Simulation summary

Calculations on CaPaF$_{6}$ (P321, No. 150) with DFT (r2SCAN) (remark: the magnetic order is undecided) yield a largest atomic moment of 0.79 μB, a magnetisation of 0.11 T and a lead of parallel spins over the best other order of 0.0 meV per magnetic atom.

Calculations on hexagonal Rb$_{2}$MnF$_{6}$ with hybrid DFT (HSE06) (remark: the magnetic order is undecided) yield a largest atomic moment of 2.52 μB, a magnetisation of 0.23 T and a lead of parallel spins over the best other order of 0.0 meV per magnetic atom.

Calculations on Sm3MgMn4Si4 (P4mm) with DFT (r2SCAN) (remark: 4f moments left out) yield a largest atomic moment of 3.57 μB, a magnetisation of 0.00 T, a size of the spin polarisation at Fermi level of 0.00 % and a lead of parallel spins over the best other order of -128 meV per magnetic atom.

Calculations on PdZrF6 (R-3) with r2SCANh yield a largest atomic moment of 1.50 μB, a magnetisation of 0.00 T and a lead of parallel spins over the best other order of -5 meV per magnetic atom.